DFT results

Mo6W (C2/m) (under biaxial strain of +0.8% in the (001) plane) was studied in DFT-r2SCAN, where its DOS near E_F (about ±0.2 eV) equals 0.582 states/eV per atom, its elastic strain energy equals 2.649 meV atom⁻¹ and its mean in-plane normal stress in the tension-positive convention equals 3.469 GPa.
K2NiF4-type Ba2O4Zr (+3% [001] uniaxial strain) was studied in LAK, where its absorption edge at α = 10 μm⁻¹ equals 4.642 eV, its power reflection coefficient at 589 nm equals 12.32 %, its RI at 589 nm equals 2.081, its imaginary refractive index (589 nm) equals 0.000, its RI at 193 nm equals 2.202 and its imaginary refractive index (193 nm) equals 0.974.
K2ZrF4Br2 (I4/mmm) was studied in DFT (LDA), where its Voigt–Reuss–Hill shear modulus equals 5.45 GPa, its aggregate Young's modulus Y (VRH) equals 15.29 GPa, its ν (Hill average) equals 0.404, its polycrystalline P-wave velocity equals 3.161 km/s and its speed of sound (shear waves, polycrystal) equals 1.270 km/s.
Within PET-OMAD-S (machine-learned potential), Al5P4As (R-3m) is found to have a volume per atom of 16.3 Å³/atom.
ReFe2Al (F-43m) (on the lattice of MnFe2Al) was studied in PBEsol+DMFT, where its maximum PM-phase persistent d-shell moment equals 2.000 Bohr magnetons and its largest instantaneous d-electron local moment equals 2.409 Bohr magnetons.
chromium triiodide (Pm-3m) was studied in DFT-PBEsol, where its calculated band gap equals 0.00 eV. Experiment gives CrI3 (phase not stated) an optical gap of 1.3 eV (single crystal, 1.5 K, absorption edge, in saturating magnetic field, optical absorption).
Within r²SCAN+rVV10, F6NiSn2 (P-3) (ferromagnetic) is found to have a lattice parameter a of 5.802 angstrom, a c of 4.272 angstrom, a crystallographic density D_x of 5.467 g/cc and an average nearest-neighbor distance of 2.079 angstrom.
B3Fe2Ir (R32) was studied in PET-OMat-S (machine-learned potential), where its volume per atom equals 9.1 Å³/atom.
Within DFT-PBEsol, WZn2Zr5 (I4/mmm) (-3% equibiaxial strain in (110), other strain components zero) is found to have a calculated band gap of 0.00 eV.
Within DFT-r2SCAN, Ni2CuSn4 (R-3m) is found to have an E_f of -0.13 eV/atom.
Cu8Ga (I4/mmm) was studied in SevenNet-0 (machine-learned potential), where its E_f equals -0.04 eV/atom.
Within DFT-r2SCAN, AlIn2N3 (P3m1) (+1% [0001] uniaxial strain) is found to have a lattice parameter a of 3.381 angstrom, a c of 16.87 angstrom, a crystallographic density D_x of 5.941 g/cc, an average nearest-neighbor distance of 2.021 angstrom, a shortest bond length from N to its first coordination sphere of 1.868 angstrom and a longest N bond length in the first coordination shell of 2.201 angstrom.